Simulation summary

crystal, system, functional, remark, out-of-plane electric field in the film (negative if it opposes the polarization) [MV/cm]
a shorted capacitor of polar (Pca21) Hf0.5Zr0.5O2 (111) between Rh(111) electrodes, "6 cation planes thick, ordered alloy, fcc Rh strained to fit the film, abrupt single-domain model, polarization counted from cubic fluorite, with 1/2 O removed and 1/2 F added for each outermost cation at its top interface, polarized toward the top interface", TASK on r2SCAN+rVV10 geometries, not checked against measurements, -0.3